reaction Ru(C6H6)(chd)* + O* → Ru(chd)* + cyclo[CH(O)CHCHCHCHCH]* on Ru(10-11), chd: 1,3-cyclohexadiene by optB88-vdW//rev-vdW-DF2 (remark: the same calculation in rev-vdW-DF2 missed its lab check; only an estimate, as no saddle converged) → transition-state energy relative to the separately adsorbed reactants 1.09 eV
α-AlF₃(01-12) (CN = 5 site), ligand transfer F* + SiCl3(CH3) → Cl* + SiFCl2(CH3), which hands Cl to a top Al atom (originally bonded to 5 F), simulation cell with a 1.92 nm² cross-section parallel to the surface by ωB97M-V//r2SCAN+rVV10 (remark: not checked against measurements; the ligand ends on another atom) → energy of the separated products relative to the most strongly bound state found 1.36 eV
CO/a-HfO₂, clean amorphous surface, coverage 0.84 × 10¹⁴ cm⁻², molecular state by r2SCAN+rVV10 (remark: one small patch, and a learned potential made the glass) → deformation energy of the surface 0.06 eV, adsorbate strain energy (distortion/interaction analysis) 0.00 eV, interaction term of the adsorption energy, with adsorbate and surface in their deformed geometries -0.88 eV, nonlocal correlation contribution to the adsorption energy (dispersion) -0.14 eV, ZPE change on adsorption 0.06 eV, ω_max of the adsorbate (harmonic) 2221 cm⁻¹
gas-phase dissociative ionization e⁻ + W(C2Me2)(CO)5 → W(CO)5⁺ + MeC≡CMe + 2 e⁻, C2Me2: 2-butyne by PBE0-D3(BJ)//ωB97X-D3(BJ) (remark: not checked against measurements) → thermochemical threshold at 0 K 9.72 eV
α-cristobalite SiO2(101) with 4.9 single silanols per nm², surface O atom (bonded to Si, and to Sb of the adsorbate; 0.4 Å below the adsorbate-free surface's top heavy atom) beside the adsorbed product of the step O-SbBr2* + H2O → O-SbBr(OH)* + HBr (earlier: SbBr3 binds at O-H and loses Br as HBr), coverage 0.61 per nm² by PBEsol ΔSCF on r2SCAN+rVV10 geometries (remark: its lab check passed, but had no case like this; the product may have lower forms; less sure, as electrons probably drifted into a level that the hole pulls down) → O 1s core-level binding energy (CLBE, from the surface's pre-adsorption vacuum level, aligned to one measured peak) 537.48 eV, O 1s BE shift from the substrate signal -0.46 eV
4H-silicon carbide, pair made of Si-site Be and F at an interstitial site, 4H polytype, charge 0, spin 1/2, on the hexagonal site of Si, about Cs symmetry, nucleus: Si with 4 C at 1.84 to 1.89 Å, 1.84 Å from the atom with the most spin by HSE06 (remark: the isotropic part lacks core polarization) → eigenvalue of A(²⁹Si) closest to zero 27.1 MHz, median-magnitude eigenvalue of A(²⁹Si) 28.7 MHz, largest-magnitude principal value of the ²⁹Si hyperfine tensor 31.0 MHz
Ti-N bond-breaking reaction in wet etching of an oxidized titanium nitride surface (modeled as the cluster Ti(OH)₃-NH₂) by aqueous HF, microsolvated by 3 extra waters, 1 mol/L etchant, metal binds the entering ligand first by ωB97M-V/C-PCM//B3LYP-D4 (remark: this method missed its lab check; includes the metal's uptake of water; the metal may hold too few waters) → Gibbs free energy of the reactant complex relative to the separated reactants at 25 °C -28.4 kJ/mol, Gibbs free energy of the first transition state (Ti-F bond formation) relative to the separated reactants at 25 °C -1.1 kJ/mol
amorphous indium zinc oxide with an atomic In:Zn ratio of 1:5, O atom (bonded to 4 Zn at 1.96 to 2.03 Å), melt-quench model no. 5, without defects by r2SCAN with semicore states (remark: such values missed their lab check; a learned potential made the glass) → oxygen-17 quadrupolar coupling C_Q 2.43 MHz
hydroxylated (001)-oriented monoclinic ZrO₂ surface with 7.5 × 10¹⁴ bridging OH/cm², band of the bend of OH bonded to two Zr (the 3rd highest in wavenumber of 3 such; 3 modes per cell) at the reacting site before the step O-H* + MoO2Cl2 → O-MoO2Cl* + HCl, cell covering 1.1 square nanometres by rev-vdW-DF2 (remark: not checked against measurements; less sure, as it couples to atoms that were held) → integrated IR absorption intensity per cell, polarised along the surface normal 70 km/mol
ferroelectric orthorhombic (Pca2_1) ZrO₂(001) sandwiched between short-circuited Si-terminated NiSi₂(001) electrodes, 8-cation-layer film, CaF2-type NiSi₂ electrodes strained to the film's lattice, monodomain, sharp interfaces, polarization referenced to the cubic fluorite phase by PBEsol with a finer k-mesh on r2SCAN+rVV10 geometries (remark: the same calculation in r2SCAN+rVV10 missed its lab check; the electrode is strained by up to 5.8%; an electrode reconstructed; includes any change in the interface's bonding) → n-type Schottky barrier for P away from the electrode relative to P toward it 0.02 eV
Ga DB (As_3 back-bonds) with added F near the HfO₂/GaAs(110) interface, 0.9 Å from interface 1 into the GaAs, whose upper (110) face abuts HfO₂ by HISS (remark: one site in one model; the site was built around H, so may be tight; a lower structure may be missing; the passivant also bonds to other atoms; not checked against measurements) → F binding energy at fixed charge state q = 0 (free-atom reference, positive = bound) 6.01 eV, E_bind(F) (relative to the isolated atom, ε_F at the VBM of GaAs, positive if exothermic) 4.79 eV, E_b vs. free F atom (E_F = E_v + E_g/2 in GaAs, > 0 if bound) 5.60 eV, binding energy with respect to free atomic fluorine for a Fermi level at the GaAs conduction-band edge (positive means favourable) 5.75 eV
ordered Hf₀.₅Zr₀.₅O₂ [No. 7], pair made of O-site C and Zr-site Y, polar orthorhombic phase, Hf and Zr in alternate (001) planes, charge 0, spin 1/2, on the O site with 2 Hf and 1 Zr at a mean 2.11 Å, about C1 symmetry, nucleus: C with 1 O at 1.42 Å, 2 Hf at 2.17 to 2.21 Å, 1 Y at 2.52 Å and 1 Zr at 2.73 Å, part of the defect and with the most spin by HSE06 (remark: this charge is never the stable one) → isotropic ¹³C hyperfine coupling constant 45.4 MHz, ¹³C anisotropic hyperfine parameter b (A∥ = a + 2b) 59.8 MHz, ∫(ρ↑ − ρ↓) dV over the atom's Voronoi cell 0.642 electrons, net s-electron spin within the atom's projector augmented-wave sphere 0.017 electrons, PAW-sphere p spin population of the atom 0.318 electrons